Computed values

## strontium stannate (Imma), +3.6% [010] uniaxial strain, lateral dimensions fixed
DFT (r2SCAN) results
mean electron effective mass: 0.32 m_e